DFT results

GGA-PBEsol run on Co at the Σ7 (21-30)[0001] STGB in hcp Ru, areal solute density 1.64 atoms/nm² (remark: the same calculation in r2SCAN missed its lab check) finished: segregation energy from its most stable site in bulk Ru (negative if bound) (most stable site) = -0.46 eV